First-principles data

Calculations on the reaction Si-O + HCl → Si-Cl + H-O of one molecule with one Si-O bond in amorphous Hf2Si2O5N2 (at one 1.61 Å bond picked for a low transition state, with the attacked Si bonded to 3 O and 1 N, and the leaving O to 2 Si at an angle of 176° to the bond) with rev-vdW-DF2 on r2SCAN+rVV10 geometries (remark: barely checked against measurements; a learned potential made the glass; probably about 0.2 eV too low, to judge by coupled cluster on molecules; the search is unsure in glasses with a metal; includes the molecule's move from another atom, where it may react more easily; the attacked bond doesn't fully break; a higher saddle may lie on the way) yield a reaction barrier measured from the molecule's most stable state beside the bond of 0.69 eV.
Calculations on an O atom (bonded to 2 In and 2 Ga; 3.27 Å from the defect) at an O vacancy (charge +2; the missing O was bonded to 3 Ga; nearest metals Ga at 2.0 Å, Ga at 2.1 Å, Ga at 2.2 Å, In at 3.2 Å and Ga at 3.7 Å) in In-Ga-O in the amorphous phase (In:Ga at. ratio 1:2) with r2SCAN meta-GGA (remark: not checked against measurements; a learned potential made the glass; includes a lasting rearrangement of the glass; without the cell's charged background, about 0.2 eV higher per unit of positive charge; with the core hole its sign may differ) yield an O 1s binding energy shift without final-state effects, relative to the O average in the defect-free film of 1.03 eV and an initial-state chemical shift of the O 1s XPS binding energy from the same atom's defect-free value of 0.13 eV.
With harmonic transition-state theory on rev-vdW-DF2, we obtain for dissociation of adsorbed cyclo[CCHCHCHCH] into cyclo[CCCHCHCH]* and H* on Hf/N-terminated HfN(100) (remark: this method missed its lab check on barriers) a log10 of the forward rate constant in s⁻¹ at 200 °C of -4.6, a log10 of the forward rate constant in s⁻¹ at 300 °C of -1.6, a log10 of the forward rate constant in s⁻¹ at 400 °C of 0.5 and a log10 of the reverse reaction rate per site in s⁻¹ at unit coverages and 300 °C of 4.2.
Calculations on the reaction Si2Cl6* → 2 SiCl3* on Si-terminated C54-TiSi2(111) precovered with 3.7 N(CH3)2 per nm² (slab area 1.36 × 10⁻¹⁴ cm² per cell) with optB88-vdW//rev-vdW-DF2 (remark: the same calculation in rev-vdW-DF2 missed its lab check on clean surfaces' barriers; only an estimate, as no saddle converged; the clean surface's value is doubtful; it binds differently on the clean surface) yield a coverage-induced shift of the transition-state energy from its clean-surface value, both relative to the gas phase of 0.90 eV.
Calculations on the reaction Ni(CH2CHCH2)(Cp)* → Ni(CH2CHCH2)* + (Cp)* on Ni/Si-terminated NiSi(111) precovered with 2.6 H per nm² (1.16 nm² cell) with harmonic transition-state theory on rev-vdW-DF2 (remark: this method missed its lab check on clean surfaces' barriers; the barrier may be too high, as the path starts above the reactants' lowest state; the layer rearranges into a higher form than its reference, and a lower one may exist; DFT didn't follow the whole path; may be too fast, as any rise to the separated fragments isn't counted) yield a log10 of the reactive sticking coefficient at 300 °C, neglecting site blocking by the layer of -0.2.
Calculations on the reaction Zr(N(CH3)2)2* → Zr(CH3NCH2)(N(CH3)2)* + H* on Al-terminated D023-ZrAl3(110) with harmonic transition-state theory on rev-vdW-DF2 (remark: this method missed its lab check on barriers; the barrier may be too low, as DFT didn't follow the whole path) yield a log10 of the forward rate constant in s⁻¹ at 200 °C of 8.4, a log10 of the forward rate constant in s⁻¹ at 300 °C of 9.2, a log10 of the forward rate constant in s⁻¹ at 400 °C of 9.7 and a log10 of the reverse reaction rate per site in s⁻¹ at unit coverages and 300 °C of 8.9.
Calculations on an O atom (bonded to 3 Al at 1.76 to 1.89 Å; 3.9 Å from the defect's centre; 4.3 Å into the amorphous Al2O3 from the interface at the C face (000-1) of 4H-SiC) at an O vacancy (charge 0; 2.1 Å into the amorphous Al2O3 from the interface at the C face (000-1) of 4H-SiC) in a stack of Al2O3/4H-SiC(0001) with PBEsol ΔSCF on HSE06 geometries (remark: atoms' shifts narrowly missed their lab check; one small model of the interface) yield an O 1s binding energy shift with respect to the same atom without the defect of 0.11 eV, a ΔE_B^initial(O 1s) vs. the same atom without the defect of 0.13 eV and an O 1s chemical shift due to final-state effects, relative to the same atom in the defect-free system of -0.02 eV.
With rev-vdW-DF2, we obtain for an ordered monolayer of the thiol C10H5F17S (R-SH → RS* + H*, R = 1H,1H,2H,2H-perfluorodecyl, H* on a surface anion) on bare GeO2(110) in the rutile structure (molecules packed at 2.8 per nm², 1 to a cell) (remark: sensitive to the slab's thickness) a number of gauche defects in the tails of 0 per cell, an average number of bonds to the surface of 1 per molecule and a S_ads–Ge_surf bond distance of 2.30 angstrom.
Calculations on the Sn–S complex (Sn_Si–S_O) in alpha-quartz SiO2 (spin magnetic moments of 1 and 0 μB in charge states +1 and 0, respectively) with HISS (remark: such barriers missed their lab check, and real ones can be far lower) yield a ΔE_b for hole capture, q = 0 (classical, from potential energy curves along the configuration coordinate) of 0.20 eV and a Marcus-theory energy barrier to hole capture, initial charge 0 of 0.12 eV.
With HSE06 hybrid DFT, we obtain for a Si vacancy near the interface of nitrided SiO2 on the polar faces of 4H-SiC (3.2 Å into the 4H-SiC from interface 1, the Si face, (0001), of 4H-SiC against nitrided SiO2, at a site bonded to 4 C) (remark: one site in one model; a metastable level; this method missed its lab check) a -1/-2 trap level above the valence band edge of 4H-SiC of 2.10 eV, a (-1/-2) level below E_C of 4H-SiC of 1.03 eV, a -1/-2 trap level above the valence band edge of amorphous SiO2 of 4.63 eV and a conduction band minimum of amorphous SiO2 minus the (-1/-2) charge transition level of 2.85 eV.
With HSE06 hybrid DFT, we obtain for S on Si's site next to Se on Si's site in diamond cubic Si in Fd-3m (in its lowest form at each charge) a Fermi level above E_V at which the stable charge state changes between +1 and 0, for a hydrostatic volume change of -1.5% of 1.003 eV, a Fermi level above E_V at which the stable charge state changes between +1 and 0, for a hydrostatic volume change of +1.5% of 1.037 eV, a charge transition level ε(+1/0) relative to the VBM at -2% biaxial strain in the (001) plane, most favorable defect orientation of 0.849 eV, a (+1/0) charge transition level above the VBM at -1% strain under uniaxial stress along [110], most favorable defect orientation of 0.949 eV and a (+1/0) charge transition level above the VBM at +1% strain under uniaxial stress along [110], most favorable defect orientation of 1.008 eV.
With rev-vdW-DF2, we obtain for the decomposition of adsorbed SiCl2I to adsorbed SiCl2 and adsorbed I on silicon-terminated HfSi(210) (indexed with b < c < a) (remark: this method missed its lab check) a forward barrier E_a,fwd, referenced to the adsorbed reactant of 0.09 eV.
Calculations on the etch step *AlF2 + HF(g) → *AlF2-F + H (on 1 O), where F is shared with Al (HF splitting its H-F bond; once the site has reacted with 2 HF) on clean amorphous Al2O3 surface (at a site with one Al that starts bonded to F at 1.67, F at 1.75, O at 1.87, O at 1.89 and O at 1.94 Å, 1.11 nm² cell) with RPBE//r2SCAN+rVV10 (remark: not checked against measurements; one patch of a glass that a learned potential made; other bonds change too; the product isn't quite the equation's) yield a reaction energy ΔE_r (product relative to isolated reactants) of -0.64 eV.
Calculations on GaAlAs2 (P-4m2) with a substitutional Te concentration of 3.4×10²⁰/cm³ (1.56% of As lattice sites) (chemically ordered alloy, periodic neutral impurities, r2SCAN lattice of the undoped host, spin-orbit coupling neglected) with TASK on r2SCAN geometries (remark: not checked against measurements) yield a root-mean-square matrix element for electron scattering by dopants, multiplied by the cell volume, at wavevector transfer 1.11 Å⁻¹ and 0.00 eV from the band edge of 14 eV Å³.
Calculations on near-interface P_In in an Al2O3/InP(001) stack with an In-terminated InP surface (0.4 Å from interface 1 toward the InP bulk, top cation-terminated (001) InP/Al2O3 boundary, bonds to 3 O + 2 P) with HISS (remark: one site in one model; one charge is only metastable; a charge may be bound only by the small cell; the same calculation in HSE06 missed its lab check) yield a (0/-1) charge transition level above the VBM of InP of 2.23 eV and a (0/-2) charge transition level above the VBM of InP of 2.04 eV.
Calculations on SiMe3(NHSiMe3) adsorbed on aminated monoclinic HfO2(001), with 3.8 bridging NH2 and 3.8 bridging OH per nm² (coverage 0.95 per nm², intact) with rev-vdW-DF2//r2SCAN+rVV10 (remark: not checked against measurements; the surface is metastable, as it has a lower form) yield a binding energy to the surface (negative if bound) of -0.74 eV.